First-principles data

crystal; system; theory; remark; result
first intermediate in the aqueous cleavage of the Si-N bond of Si(OSiH3)2(OH)-NHSiH3 (a cluster model of silicon oxynitride) by F⁻; "3 further explicit waters, etchant at 1 mol/L, associative path; at this point: adduct"; B3LYP-D4/C-PCM; -; "Si-N distance (bond to the leaving group) 1.730 Å; Si-F distance (new bond) 1.771 Å; angle between the new bond and the bond to the leaving group 89 degrees"
hydrogen-occupied oxygen vacancy (one H) in amorphous InGaZnO4; mean over sites; HSE06 (relaxed in HSE06); "a learned potential made the glass; not checked against measurements; leaves out levels buried in the valence band, so may be too shallow; some of its traps are shallow in r2SCAN, and may ionise in a larger cell"; filled Kohn-Sham defect level relative to the conduction band minimum (charge -1) -0.86 eV
gas-phase reaction cyclo[C(CH3)(SiI3)CHCHCHCH] → cyclo[C(CH2)CHCHCHCH] + SiHI3; -; RPBE//PBE0-D3(BJ); not checked against measurements; reaction enthalpy at 298 K 70.1 kJ/mol
the gas-phase addition CrO2Cl2 + H2 → Cr(OH)2Cl2; -; transition-state theory with Eckart tunneling on CCSD(T)//ωB97X-D3(BJ); "not checked against measurements; a large T1 diagnostic; needs a change of spin, so may be far slower; may be far slower at low pressure; a path in another spin may be far faster; its basis overbinds saddles with such heavy atoms, so the barrier is probably too low"; "log10 of the rate constant in cm³ molecule⁻¹ s⁻¹ (100 °C, singlet path, high-pressure limit) -24.9; log10 of the rate constant in cm³ molecule⁻¹ s⁻¹ (200 °C, singlet path, high-pressure limit) -22.6; log10 of the rate constant in cm³ molecule⁻¹ s⁻¹ (300 °C, singlet path, high-pressure limit) -20.9; log10 of the rate constant in cm³ molecule⁻¹ s⁻¹ (400 °C, singlet path, high-pressure limit) -19.7"